compound & space group & case & theory & net spin moment [μB per atom] \\
\hline
tetragonal CaCo$_2$Si$_2$N(1 0 0) surface & I4/mmm & 3.7 Å slab & PBEsol & 0.19 \\